Simulation summary

Calculations on an ordered monolayer of the sulfonic acid C10H5F17O3S (R-SO3H → RSO3* + ½ H2, R = 1H,1H,2H,2H-perfluorodecyl) on pristine Pt(111) (packing density 3 molecules/nm², 1 per supercell) with rev-vdW-DF2 yield a N_gauche in the tails of 0 per cell, an avg. no. of bonds to substrate of 2 per molecule and a bond length ⟨r(O_mol–Pt_surf)⟩ of 2.18 angstrom. Calculations on an ordered monolayer of the aminosilane C14H16F17NSi (O-H* + R-SiMe2(NMe2) → O-SiMe2R* + HNMe2, R = 1H,1H,2H,2H-perfluorodecyl) on hydroxylated monoclinic HfO₂(001) at a bridging-OH density of 7.6 nm⁻² (packing density 2.53 molecules/nm², 2 per supercell) with rev-vdW-DF2 yield a N_gauche in the tails of 0 per cell, an avg. no. of bonds to substrate of 1 per molecule and a bond length ⟨r(Si_mol–O_surf)⟩ of 1.69 angstrom. With rev-vdW-DF2, we obtain for an ordered monolayer of the phosphonic acid C10H6F17O3P (R-PO(OH)2 → RPO3* + H2, R = 1H,1H,2H,2H-perfluorodecyl) on pristine Co(0001) (packing density 3.17 molecules/nm², 1 per supercell) a N_gauche in the tails of 0 per cell, an avg. no. of bonds to substrate of 6 per molecule and a bond length ⟨r(O_mol–Co_surf)⟩ of 2.15 angstrom. With rev-vdW-DF2, we obtain for an ordered monolayer of the phosphonic acid C6H6F9O3P (R-PO(OH)2 → RPO3H* + ½ H2, R = 1H,1H,2H,2H-perfluorohexyl) on pristine Ta(110) (packing density 3.26 molecules/nm², 1 per supercell) a N_gauche in the tails of 0 per cell, an avg. no. of bonds to substrate of 4 per molecule and a bond length ⟨r(O_mol–Ta_surf)⟩ of 2.32 angstrom. With rev-vdW-DF2, we obtain for an ordered monolayer of the sulfonic acid C8H18O3S (R-SO3H → RSO3* + ½ H2, R = octyl) on pristine Al(111) (packing density 4.84 molecules/nm², 1 per supercell) a N_gauche in the tails of 0 per cell, an avg. no. of bonds to substrate of 2 per molecule and a bond length ⟨r(O_mol–Al_surf)⟩ of 1.98 angstrom. Calculations on an ordered monolayer of the carboxylic acid C12H24O2 (R-COOH → RCOO* + H*, R = undecyl, H* on a surface anion) on bare rutile SnO₂(110) (packing density 3.11 molecules/nm², 2 per supercell) with rev-vdW-DF2 (remark: sensitive to the slab's thickness) yield a N_gauche in the tails of 0 per cell, an avg. no. of bonds to substrate of 1.5 per molecule and a bond length ⟨r(O_mol–Sn_surf)⟩ of 2.16 angstrom. Calculations on an ordered monolayer of the amine C4H11N (R-NH2 → RNH2*, R = butyl) on clean monoclinic ZrO₂(001) (packing density 2.48 molecules/nm², 2 per supercell) with rev-vdW-DF2 (remark: includes a rearrangement of the surface) yield a N_gauche in the tails of 0 per cell, an avg. no. of bonds to substrate of 1 per molecule and a bond length ⟨r(N_mol–Zr_surf)⟩ of 2.37 angstrom. With rev-vdW-DF2, we obtain for an ordered monolayer of the thiol C11H25NS (R-SH → RS* + H*, R = 11-aminoundecyl, H* on a surface anion) on clean TiO₂ anatase (101) (packing density 2.58 molecules/nm², 1 per supercell) (remark: protons moved, so the layer isn't quite the equation's product) a N_gauche in the tails of 0 per cell, an avg. no. of bonds to substrate of 1 per molecule and a molecule–substrate bond length d(S–Ti) of 2.70 angstrom. With rev-vdW-DF2, we obtain for an ordered monolayer of the amine C8H19N (R-NH2 → RNH2*, R = octyl) on bare tetragonal SrTiO3(001), TiO2-ended (packing density 3.3 molecules/nm², 1 per supercell) a N_gauche in the tails of 0 per cell, an avg. no. of bonds to substrate of 1 per molecule and a molecule–substrate bond length d(N–Ti) of 2.25 angstrom. Calculations on an ordered monolayer of the phosphonic acid C12H27O3P (R-PO(OH)2 → RPO3H* + ½ H2, R = dodecyl) on clean Ta-terminated θ-TaN(0001) (packing density 4.48 molecules/nm², 1 per supercell) with rev-vdW-DF2 yield a N_gauche in the tails of 0 per cell, an avg. no. of bonds to substrate of 3 per molecule and a bond length ⟨r(O_mol–Ta_surf)⟩ of 2.23 angstrom. Calculations on an ordered monolayer of the sulfonic acid C12H26O3S (R-SO3H → RSO3* + ½ H2, R = dodecyl) on clean (110) facet of RuAl (packing density 3.99 molecules/nm², 1 per supercell) with rev-vdW-DF2 (remark: r2SCAN+rVV10's magnetism here may be an artefact) yield a N_gauche in the tails of 0 per cell, an avg. no. of bonds to substrate of 3 per molecule, a molecule–substrate bond length d(O–Al) of 1.98 angstrom and a bond length ⟨r(O_mol–Ru_surf)⟩ of 2.30 angstrom.